Computed values

Calculations on AgCd₃Sc₈ (C2/m, monoclinic) with PBEsol yield an atomic volume of 21.8 Å3/atom.